Calculated properties

Calculations on BaLaN4 (C2) with DFT-r2SCAN yield a γ (most stable face and termination) of 0.37 J/m² and a WF of the most easily formed facet in its most stable termination of 3.08 eV. Calculations on Fe3CoAl4 (P4/mmm, tetragonal) with DFT-r2SCAN yield a γ (most stable face and termination) of 1.96 J/m² and a WF of the most easily formed facet in its most stable termination of 4.55 eV. Calculations on Hf4C3 (R-3m, rhombohedral) with DFT-r2SCAN yield a γ (most stable face and termination) of 1.88 J/m² and a WF of the most easily formed facet in its most stable termination of 4.79 eV. Calculations on Y2Co2Al (Immm) with r2SCAN+rVV10 yield a γ (most stable face and termination) of 1.06 J/m² and a WF of the most easily formed facet in its most stable termination of 3.59 eV. With r2SCAN+rVV10, we obtain for rock-salt lanthanum arsenide a γ (most stable face and termination) of 0.77 J/m² and a WF of the most easily formed facet in its most stable termination of 3.85 eV. Calculations on In4SbTe3 (I4/mmm, tetragonal) with r2SCAN+rVV10 yield a γ (most stable face and termination) of 0.40 J/m² and a WF of the most easily formed facet in its most stable termination of 4.45 eV. Calculations on Y2OsC2 (Pnma, orthorhombic) with r2SCAN+rVV10 yield a γ (most stable face and termination) of 1.56 J/m² and a WF of the most easily formed facet in its most stable termination of 3.51 eV. Calculations on Gd3BiO3 (C2/m, monoclinic) with DFT-r2SCAN yield a γ (most stable face and termination) of 0.72 J/m². With r2SCAN+rVV10, we obtain for YAgCd2 (Cmcm, orthorhombic) a γ (most stable face and termination) of 1.03 J/m². With DFT-r2SCAN, we obtain for Fe6GaAl (Cmmm, orthorhombic) a γ (most stable face and termination) of 1.64 J/m² and a WF of the most easily formed facet in its most stable termination of 4.56 eV. With DFT-r2SCAN, we obtain for Sc5SbTe5 (C2/m, monoclinic) a γ (most stable face and termination) of 0.36 J/m². Calculations on Sc2Ni2Ge3 (Cmcm, orthorhombic) with DFT-r2SCAN yield a γ (most stable face and termination) of 0.74 J/m² and a WF of the most easily formed facet in its most stable termination of 4.29 eV. Calculations on GaSnO2 (R-3m, rhombohedral) with DFT-r2SCAN yield a γ (most stable face and termination) of 0.43 J/m² and a WF of the most easily formed facet in its most stable termination of 3.71 eV. Calculations on CuCd6 (Cmcm) with DFT-r2SCAN yield a γ (most stable face and termination) of 0.52 J/m² and a WF of the most easily formed facet in its most stable termination of 3.95 eV. With DFT-r2SCAN, we obtain for ScZr4N5 (I4/m, tetragonal) a γ (most stable face and termination) of 1.59 J/m² and a WF of the most easily formed facet in its most stable termination of 2.01 eV. With DFT-r2SCAN, we obtain for theta-tantalum nitride a γ (most stable face and termination) of 3.10 J/m² and a WF of the most easily formed facet in its most stable termination of 3.82 eV. Calculations on GeNbTe6 (C2/m, monoclinic) with r2SCAN+rVV10 yield a γ (most stable face and termination) of 0.19 J/m² and a WF of the most easily formed facet in its most stable termination of 4.41 eV. With r2SCAN+rVV10, we obtain for Hf2AsTe2 (R-3m, rhombohedral) a γ (most stable face and termination) of 0.18 J/m² and a WF of the most easily formed facet in its most stable termination of 4.88 eV. Calculations on NaRhBi (P4/nmm, tetragonal) with DFT-r2SCAN yield a γ (most stable face and termination) of 0.23 J/m². With DFT-r2SCAN, we obtain for Zr4BN (Imma, orthorhombic) a γ (most stable face and termination) of 1.86 J/m² and a WF of the most easily formed facet in its most stable termination of 4.28 eV. With DFT-r2SCAN, we obtain for Sr2Pt7AlAs3 (I-4m2) a γ (most stable face and termination) of 0.78 J/m² and a WF of the most easily formed facet in its most stable termination of 1.83 eV. With DFT-r2SCAN, we obtain for rock-salt hafnium nitride (Fm-3m, cubic) a γ (most stable face and termination) of 1.61 J/m² and a WF of the most easily formed facet in its most stable termination of 2.10 eV. Calculations on MnFeAs (P-62m, hexagonal) with DFT-r2SCAN yield a γ (most stable face and termination) of 0.89 J/m². Calculations on Ca2RhZn (P21/m, monoclinic) with DFT-r2SCAN yield a γ (most stable face and termination) of 0.47 J/m² and a WF of the most easily formed facet in its most stable termination of 2.52 eV. With DFT-r2SCAN, we obtain for hafnium indium carbide MAX phase (P63/mmc, hexagonal) a γ (most stable face and termination) of 1.20 J/m² and a WF of the most easily formed facet in its most stable termination of 4.13 eV. With DFT-PBEsol, we obtain for Ti2W (P-3m1, trigonal) a γ (most stable face and termination) of 2.21 J/m² and a WF of the most easily formed facet in its most stable termination of 4.36 eV. Calculations on ScPdSn (P-62c, hexagonal) with r2SCAN+rVV10 yield a γ (most stable face and termination) of 1.27 J/m². With DFT-r2SCAN, we obtain for Cu6Zn3Ga (P21/m, monoclinic) a γ (most stable face and termination) of 1.17 J/m² and a WF of the most easily formed facet in its most stable termination of 4.57 eV. Calculations on La5InSe4 (I4/m, tetragonal) with r2SCAN+rVV10 yield a γ (most stable face and termination) of 0.73 J/m² and a WF of the most easily formed facet in its most stable termination of 2.88 eV. With r2SCAN+rVV10, we obtain for Ba4Sr3Zn (P4/mmm, tetragonal) a γ (most stable face and termination) of 0.33 J/m². Calculations on Mn3Al2B2 (Cmmm, orthorhombic) with DFT-r2SCAN yield a γ (most stable face and termination) of 1.45 J/m². With DFT-r2SCAN, we obtain for Cu6Zn3Al (P21/m, monoclinic) a γ (most stable face and termination) of 1.31 J/m² and a WF of the most easily formed facet in its most stable termination of 4.45 eV.